First-principles data

DFT (r2SCAN) run on RuBa3O6 in No. 12 finished: occupation n_5p per Ba atom = 5.8, occupied Ba 5p band center relative to the Fermi level = -11.45 eV, occupation n_4d per Ru atom = 5.4, occupied Ru 4d band center relative to the Fermi level = -4.72 eV, occupation n_2p per O atom = 5.1, occupied O 2p band center relative to the Fermi level = -2.39 eV
DFT (r2SCAN) run on RuCo6Cr5 in No. 65 finished: local magnetic moment on Ru = 1.09 Bohr magnetons
DFT (r2SCAN) run on Y2Pd6As3 in P-62m finished: plasma energy ħω_p = 2.92 eV, root-mean-square Fermi velocity = 3.91 ×10⁵ m/s, interconnect figure of merit ρλ = 24.0 ×10⁻¹⁶ Ω m², minimum plasma frequency = 2.74 eV, largest principal value of ωp = 3.24 eV, product of resistivity and electron mean free path along the most favourable axis = 18.8 ×10⁻¹⁶ Ω m²
r2SCAN+U run on EuAu5 in P6/mmm finished: mean combined spin moment of each Eu atom and the polarization it induces = 7.17 Bohr magnetons
DFT (r2SCAN) run on AlCu3Ca4 in No. 25 finished: elastic stiffness constant C44 = 20.2 GPa, elastic stiffness constant C55 = 24.6 GPa, elastic stiffness constant C66 = 24.5 GPa
r2SCAN+U run on SnZrMnO6 in No. 102 finished: shear modulus = 104 GPa, Young's modulus E = 268 GPa, Poisson ratio (ν) = 0.29, density = 5.84 g/cm3, bulk modulus (K) = 213 GPa, universal elastic anisotropy index = 1.5
DFT (r2SCAN) run on ScIr2Zn in P4/mmm finished: position of the reflectivity dip = 460 nm, reflectance at the dip = 44 %
DFT (r2SCAN) run on PrGdZn2As2O2 in P4mm (remark: 4f levels left out) finished: energy above hull (E_hull) = 2 meV atom⁻¹, density = 6.98 g/cm3, net magnetisation (Pr-4f moments not included) = 0.00 μB per formula unit
r2SCAN+rVV10 run on Cu2MnSnTeSe3 in Cm finished: avg. Bader vol. (Cu) = 15.6 Å^3, avg. Bader vol. (Mn) = 15.8 Å^3, avg. Bader vol. (Sn) = 22.8 Å^3, avg. Bader vol. (Te) = 36.8 Å^3, avg. Bader vol. (Se) = 30.1 Å^3
DFT (r2SCAN) run on CsAu(N3)4 in C2/c finished: hole eff. mass (15° from [101]) = 9.7 m_e, b-axis hole mass mh,b = 14 m_e, effective mass of holes at 22° to the c-axis = 28 m_e
DFT (r2SCAN) run on Ir2HfBa3O9 in No. 194 finished: shear modulus = 75.5 GPa, Young's modulus E = 195 GPa, Poisson ratio (ν) = 0.29, density = 8.94 g/cm3, bulk modulus (K) = 155 GPa, universal elastic anisotropy index = 0.07
DFT (r2SCAN) run on La3Au3Zn in C2/m finished: heat of formation = -0.79 eV per atom